* HfTaMo2 in Fm-3m: r2SCAN room-temperature resistivity 12.7 uOhm cm